First-principles data

With scalar-relativistic LDA, we obtain for an isolated pair of neutral Nb and Ag atoms (lowest electronic state found, relative to the separate atoms) (remark: not checked against measurements) a pair potential V(r) at r = 0.3 Å of 11278.4 eV, a pair potential V(r) at r = 0.35 Å of 7744.7 eV, a pair potential V(r) at r = 0.4 Å of 5364.2 eV, a pair potential V(r) at r = 0.45 Å of 3791.1 eV, a pair potential V(r) at r = 0.5 Å of 2771.7 eV and a pair potential V(r) at r = 0.6 Å of 1585.5 eV. With scalar-relativistic PBE0, we obtain for the As–Cd pair (neutral atoms, isolated) (lowest electronic state found, relative to the separated-atom limit) (remark: not checked against measurements) a pair potential V(r) at r = 0.3 Å of 9667.9 eV, a pair potential V(r) at r = 0.35 Å of 6492.1 eV, a pair potential V(r) at r = 0.4 Å of 4580.1 eV, a pair potential V(r) at r = 0.45 Å of 3259.0 eV, a pair potential V(r) at r = 0.5 Å of 2319.6 eV and a pair potential V(r) at r = 0.6 Å of 1268.7 eV. Calculations on the P–Ar pair (neutral atoms, isolated) (lowest electronic state found, relative to the separated-atom limit) with scalar-relativistic ωB97M-V (remark: not checked against measurements) yield a pair potential V(r) at r = 0.45 Å of 903.6 eV, a pair potential V(r) at r = 0.5 Å of 674.2 eV, a pair potential V(r) at r = 0.6 Å of 404.9 eV, a pair potential V(r) at r = 0.7 Å of 264.0 eV, a pair potential V(r) at r = 0.8 Å of 181.4 eV and a pair potential V(r) at r = 0.9 Å of 124.7 eV. Calculations on the Ca–Ga pair (neutral atoms, isolated) (lowest electronic state found, relative to the separated-atom limit) with scalar-relativistic PBE0 (remark: not checked against measurements) yield a pair potential V(r) at r = 0.2 Å of 11408.3 eV, a pair potential V(r) at r = 0.25 Å of 6955.2 eV, a pair potential V(r) at r = 0.3 Å of 4487.8 eV, a pair potential V(r) at r = 0.35 Å of 3057.4 eV, a pair potential V(r) at r = 0.4 Å of 2183.1 eV and a pair potential V(r) at r = 0.45 Å of 1597.9 eV. With scalar-relativistic PBE0, we obtain for the Nb–Au pair (neutral atoms, isolated) (lowest electronic state found, relative to the separated-atom limit) (remark: not checked against measurements) a pair potential V(r) at r = 0.8 Å of 692.9 eV, a pair potential V(r) at r = 0.9 Å of 416.1 eV, a pair potential V(r) at r = 1 Å of 254.5 eV, a pair potential V(r) at r = 1.1 Å of 158.5 eV, a pair potential V(r) at r = 1.2 Å of 99.90 eV and a pair potential V(r) at r = 1.3 Å of 63.46 eV. Calculations on the Ar–Ru pair (neutral atoms, isolated) (lowest electronic state found, relative to the separated-atom limit) with scalar-relativistic PBE0 (remark: not checked against measurements) yield a pair potential V(r) at r = 0.25 Å of 8447.2 eV, a pair potential V(r) at r = 0.3 Å of 5602.8 eV, a pair potential V(r) at r = 0.35 Å of 3886.1 eV, a pair potential V(r) at r = 0.4 Å of 2699.3 eV, a pair potential V(r) at r = 0.45 Å of 1932.9 eV and a pair potential V(r) at r = 0.5 Å of 1424.4 eV. Calculations on the Se–Br pair (neutral atoms, isolated) (lowest electronic state found, relative to the separated-atom limit) with scalar-relativistic LDA (remark: not checked against measurements) yield a pair potential V(r) at r = 2.2 Å of -3.507 eV. With scalar-relativistic Hartree-Fock, we obtain for the Al–Sb pair (neutral atoms, isolated) (lowest electronic state found, relative to the separated-atom limit) (remark: not checked against measurements) a pair potential V(r) at r = 0.6 Å of 742.3 eV, a pair potential V(r) at r = 0.7 Å of 463.5 eV, a pair potential V(r) at r = 0.8 Å of 285.4 eV, a pair potential V(r) at r = 0.9 Å of 176.8 eV, a pair potential V(r) at r = 1 Å of 112.6 eV and a pair potential V(r) at r = 1.1 Å of 74.24 eV. Calculations on the B–Ta pair (neutral atoms, isolated) (lowest electronic state found, relative to the separated-atom limit) with scalar-relativistic PBE0 (remark: not checked against measurements; lacks spin-orbit coupling, which matters here) yield a pair potential V(r) at r = 0.7 Å of 185.8 eV, a pair potential V(r) at r = 0.8 Å of 109.4 eV, a pair potential V(r) at r = 0.9 Å of 64.71 eV, a pair potential V(r) at r = 1 Å of 38.66 eV, a pair potential V(r) at r = 1.1 Å of 22.93 eV and a pair potential V(r) at r = 1.2 Å of 13.21 eV. Calculations on the In–W pair (neutral atoms, isolated) (lowest electronic state found, relative to the separated-atom limit) with scalar-relativistic LDA (remark: not checked against measurements; lacks spin-orbit coupling, which matters here) yield a pair potential V(r) at r = 1.1 Å of 172.4 eV, a pair potential V(r) at r = 1.2 Å of 112.6 eV, a pair potential V(r) at r = 1.3 Å of 74.06 eV, a pair potential V(r) at r = 1.4 Å of 48.31 eV, a pair potential V(r) at r = 1.5 Å of 31.31 eV and a pair potential V(r) at r = 1.6 Å of 20.08 eV. Calculations on the Ga–Kr pair (neutral atoms, isolated) (lowest electronic state found, relative to the separated-atom limit) with scalar-relativistic LDA (remark: not checked against measurements) yield a pair potential V(r) at r = 3.25 Å of -0.127 eV. With scalar-relativistic MP2, we obtain for the Re–Pb pair (neutral atoms, isolated) (lowest electronic state found, relative to the separated-atom limit) (remark: not checked against measurements; lacks spin-orbit coupling, which matters here) a pair potential V(r) at r = 2.2 Å of 0.542 eV and a pair potential V(r) at r = 2.4 Å of -0.813 eV.